- WV2IrO8 (space group Imm2, no. 44), In_V defect (site 2 of 2), on 1 of 6 sublattice sites: DFT-r2SCAN N(E) within ~0.4 eV of E_F 0.189 states/eV per atom, spin polarization P close to the Fermi level 76.17 %, net magnetic moment of the simulation cell (spin only) 7 Bohr magnetons, maximum site-projected spin moment 1.442 Bohr magnetons
- Ba3LaAg4 (space group P4/mmm, no. 123): DFT-HSE06 N(E) within ~0.4 eV of E_F 0.745 states/eV per atom
- ScCu2O4 (space group I41/a, no. 88), V_Cu (q = 0) defect, calculated in a cell of 28 atoms: DFT-PBEsol N(E) within ~0.4 eV of E_F 0.290 states/eV per atom, net magnetic moment of the simulation cell (spin only) 0.000 Bohr magnetons, maximum site-projected spin moment 0.000 Bohr magnetons
- Hf4Zr2C3N3 (space group Pmm2), neutral Hf vacancy (site 3 of 4), 24-atom cell: DFT-HSE06 N(E) within ~0.4 eV of E_F 0.131 states/eV per atom
- V4MoPt5 (space group P4/mmm, no. 123): M06-SX N(E) within ~0.4 eV of E_F 0.346 states/eV per atom
- A15 Mo3Si (space group Pm-3n, no. 223), Sr_Mo defect, on 1 of 24 sublattice sites: DFT-PBEsol N(E) within ~0.4 eV of E_F 0.506 states/eV per atom
- La2PtGe3 (space group Pmm2, no. 25): r2SCAN-L N(E) within ~0.4 eV of E_F 0.455 states/eV per atom
- Ca3CoRhO6 (space group R-3c, no. 167), Ca_Co (q = 0) defect, calculated in a cell of 44 atoms: DFT-HSE06 N(E) within ~0.4 eV of E_F 0.177 states/eV per atom, spin polarization P close to the Fermi level -42.18 %, net magnetic moment of the simulation cell (spin only) 13 Bohr magnetons, maximum site-projected spin moment 3.080 Bohr magnetons
- Ca2Pd4InSn (space group P-3m1, no. 164), Ca_Sn (q = 0) defect, calculated in a cell of 32 atoms: DFT-PBEsol N(E) within ~0.4 eV of E_F 0.463 states/eV per atom
- AsP (space group P21/m, no. 11), Ge_As defect, on 1 of 16 sublattice sites: HSE06+D3(BJ) N(E) within ~0.4 eV of E_F 0.070 states/eV per atom
- Al2Fe25 (space group R-3m, no. 166), distant pair: DFT-PBEsol (remark: doubtful) N(E) within ~0.4 eV of E_F 1.283 states/eV per atom, spin polarization P close to the Fermi level 2.12 %, net magnetic moment of the simulation cell (spin only) 15.79 Bohr magnetons, maximum site-projected spin moment 1.726 Bohr magnetons
- NbSe2 (space group P63/mmc, no. 194), N_Se defect (site 1 of 2), x_N = 12.5%: DFT (LDA) N(E) within ~0.4 eV of E_F 0.501 states/eV per atom
- HfTi3C2 (space group P63/mmc), neutral Ti-on-Hf antisite, 48-atom cell: r2SCAN+SOC N(E) within ~0.4 eV of E_F 0.598 states/eV per atom
- BaHf4S8 (space group R-3m, no. 166): DFT-PBEsol N(E) within ~0.4 eV of E_F 0.318 states/eV per atom
- Ta4Co7RuAl4 (space group P-43m): DFT-PBEsol N(E) within ~0.4 eV of E_F 0.618 states/eV per atom, spin polarization P close to the Fermi level 3.92 %, maximum site-projected spin moment 0.912 Bohr magnetons, energy of mixing ΔE_mix (reference states: TaCo2Al and TaRu2Al, both in space group Fm-3m) 24.12 meV atom⁻¹
- LaYAuSi3 (space group Fmmm), Ca substituting for La, 1 in 4: rMS-RPBEl N(E) within ~0.4 eV of E_F 0.338 states/eV per atom
- WVS3Te (space group P3m1, no. 156): rVV10 N(E) within ~0.4 eV of E_F 0.323 states/eV per atom, spin polarization P close to the Fermi level -32.26 %, maximum site-projected spin moment 0.771 Bohr magnetons
- YSc2N3 (space group P-3m1, no. 164), Zr_Sc defect, on 1 of 8 sublattice sites: vdW-DF N(E) within ~0.4 eV of E_F 0.095 states/eV per atom
- Y2RhSi3 (space group P63/mmc, no. 194): DFT-r2SCAN N(E) within ~0.4 eV of E_F 0.293 states/eV per atom
- La8FeGa2 (space group P-1, no. 2), Ba_La defect (next to 4 Ga and 10 La), on 1 of 24 sublattice sites: TM N(E) within ~0.4 eV of E_F 0.995 states/eV per atom
- HfZrIr4Zn2 (space group P4/mmm, no. 123), V_Ir (q = 0) defect, calculated in a cell of 32 atoms: r2SCAN+SOC N(E) within ~0.4 eV of E_F 0.244 states/eV per atom
- CaPd6In6 (space group C2/m, no. 12), V_Pd (q = 0) defect (site 1 of 2), calculated in a cell of 26 atoms: DFT-HSE06 N(E) within ~0.4 eV of E_F 0.371 states/eV per atom
- CsPd2F5 (space group C2/c, no. 15): SG4 N(E) within ~0.4 eV of E_F 0.537 states/eV per atom
- Zr3Ti3CoSe2 (space group P-62m, no. 189), Cl_Se defect, x_Cl = 8.33%: DFT-PBEsol N(E) within ~0.4 eV of E_F 0.813 states/eV per atom